Computed values

SiH2(NEt2)2 adsorbed on TiN(111), with a full layer of O in the places of the next N (coverage 0.68 per nm², reacted: its Si on 1 O, rearranged, and in the adsorbate 1 Si-H bond opened and 1 N-H bond formed) was studied in vdW-DF2 (remark: not checked against measurements; an idealized termination; other products may be lower), where its adsorption energy of the reacted state relative to the gas-phase molecule (negative if exothermic) equals -1.86 eV.
GaMe3 adsorbed on bare Si(100), with buckled dimers (p(2×2)) (coverage 0.85 per nm², reacted: split into GaC2H6 (on Si) and CH3 (on Si), 1 Ga-C bond opened) was studied in RPBE-D3//r2SCAN+rVV10 (remark: the same calculation in r2SCAN+rVV10 missed its lab check; other products may be lower), where its adsorption energy of the reacted state relative to the gas-phase molecule (negative if exothermic) equals -2.55 eV.
Within HSE06-D3//r2SCAN+rVV10, HCl on monoclinic HfO₂(001) after fluorination to 7.6 bridging F per square nanometre (coverage 0.95 per nm², reacted: split into Cl (on Hf) and H (on O), 1 Cl-H bond opened) (remark: not checked against measurements; one of several forms of this termination; the surface is metastable, as it has a lower form) is found to have an adsorption energy of the reacted state relative to the gas-phase molecule (negative if exothermic) of -1.44 eV.
Within RPBE-D3//r2SCAN+rVV10, MeCHO adsorbed on amorphous SiO2 with 4.1 Si-CH3 per nm² (coverage 0.69 per nm², reacted: C3H7O (with CH3 from the surface, on Si)) (remark: not checked against measurements; one small patch, and a learned potential made the glass; other products may be lower) is found to have an adsorption energy of the reacted state relative to the gas-phase molecule (negative if exothermic) of -1.62 eV.
Within RPBE-D3//r2SCAN+rVV10, HCl adsorbed on bare InP(110) (coverage 0.68 per nm², reacted: split into Cl (on In) and H (on P), 1 Cl-H bond opened) (remark: the same calculation in r2SCAN+rVV10 missed its lab check; other products may be lower) is found to have an adsorption energy of the reacted state relative to the gas-phase molecule (negative if exothermic) of -1.20 eV.
HI/hydroxylated α-Al₂O₃(0001), bridging OH density 15.3 nm⁻² (coverage 0.73 per nm², reacted: split into I (unbound) and H (on O), 1 I-H bond opened) was studied in RPBE-D3//r2SCAN+rVV10 (remark: not checked against measurements; other products may be lower), where its adsorption energy of the reacted state relative to the gas-phase molecule (negative if exothermic) equals -1.16 eV.
Within r2SCAN+rVV10, SiH₂Cl₂ adsorbed on the clean Mo(110) surface (coverage 0.89 per nm², reacted: split into SiH2 (on Mo) and 2 × Cl (on Mo), 2 Si-Cl bonds opened) (remark: this method missed its lab check; other products may be lower) is found to have an adsorption energy of the reacted state relative to the gas-phase molecule (negative if exothermic) of -4.74 eV.
Within HSE06-D3//r2SCAN+rVV10, AlMe2Cl adsorbed on bare monoclinic ZrO2(001) (coverage 0.93 per nm², reacted: split into AlC2H6 (on O) and Cl (on Zr), 1 Al-Cl bond opened) (remark: not checked against measurements; counts from the monomer, though the vapour can be largely dimers; the surface is metastable, as it has a lower form; other products may be lower) is found to have an adsorption energy of the reacted state relative to the gas-phase molecule (negative if exothermic) of -4.28 eV.
Within rev-vdW-DF2, OH adsorbed on θ-TaN(0001), with a full layer of NH in the places of the next N (coverage 1.12 per nm², reacted: OH2 (with H from the surface, unbound)) (remark: not checked against measurements; an idealized termination; other products may be lower) is found to have an adsorption energy of the reacted state relative to the gas-phase molecule (negative if exothermic) of -2.61 eV.
MoO₂Cl₂ on O-precovered Ru(0001) (quarter monolayer, hcp hollows, 2×2 periodicity) (coverage 0.99 per nm², reacted: split into MoO2Cl (on O and Ru) and Cl (on Ru), 1 Mo-Cl bond opened) was studied in r2SCAN+rVV10 (remark: not checked against measurements; other products may be lower), where its adsorption energy of the reacted state relative to the gas-phase molecule (negative if exothermic) equals -2.73 eV.
Within HSE06-D3//r2SCAN+rVV10, BCl₃ on Ge(100)-(2×1) where every dimer carries one OH on one atom and one H on the other, the OH always on the same side of the row (coverage 0.78 per nm², reacted: split into BOHCl2 (with OH from the surface, unbound) and Cl (on Ge), 1 B-Cl bond opened) (remark: not checked against measurements; other products may be lower) is found to have an adsorption energy of the reacted state relative to the gas-phase molecule (negative if exothermic) of -1.95 eV.
Within rev-vdW-DF2, PH₃ adsorbed on the clean Rh(111) surface (coverage 1.01 per nm², reacted: split into PH (on Rh) and 2 × H (on Rh), 2 P-H bonds opened) (remark: the same calculation in r2SCAN+rVV10 missed its lab check; other products may be lower) is found to have an adsorption energy of the reacted state relative to the gas-phase molecule (negative if exothermic) of -3.22 eV.
SiF2 adsorbed on β-Si3N4(0001) with 6.0 NH2 and 6.0 NH per nm² (coverage 0.67 per nm², reacted: SiNH2F2 (with NH2 from the surface, on Si)) was studied in ωB97M-V//r2SCAN+rVV10 (remark: not checked against measurements; other products may be lower), where its adsorption energy of the reacted state relative to the gas-phase molecule (negative if exothermic) equals -1.59 eV.
Cr(CO)₆ on an initially clean (110) surface of RuAl (coverage 1.00 per nm², reacted: split into CrC5O5 (on Al and Ru) and CO (on Al and Ru), 2 Cr-C bonds opened and 1 Cr-O bond formed) was studied in r2SCAN+rVV10 (remark: this method missed its lab check; other products may be lower), where its adsorption energy of the reacted state relative to the gas-phase molecule (negative if exothermic) equals -4.45 eV.
Within r2SCAN+rVV10, HCl on hydroxylated w-ZnO(0001) with 5.6 bridge-bonded OH per nm² (coverage 0.92 per nm², reacted: split into Cl (on Zn) and H (on O), 1 Cl-H bond opened) (remark: not checked against measurements; the slab has an unscreened polarization field) is found to have an adsorption energy of the reacted state relative to the gas-phase molecule (negative if exothermic) of -2.40 eV.
O₂/(2×1)-O/W(110) with half a monolayer of threefold-site O (coverage 0.88 per nm², reacted: split into 2 × O (on W), 1 O-O bond opened) was studied in rev-vdW-DF2 (remark: not checked against measurements; other products may be lower), where its adsorption energy of the reacted state relative to the gas-phase molecule (negative if exothermic) equals -7.82 eV.
Within RPBE-D3//r2SCAN+rVV10, SiH₂I₂/hydroxylated anatase TiO₂(001), terminal OH density 4.7 nm⁻² (coverage 0.78 per nm², reacted: split into SiH2I (on O) and I (on Ti), 1 I-Si bond opened) (remark: not checked against measurements; the real surface's reconstruction is left out; other products may be lower) is found to have an adsorption energy of the reacted state relative to the gas-phase molecule (negative if exothermic) of -0.97 eV.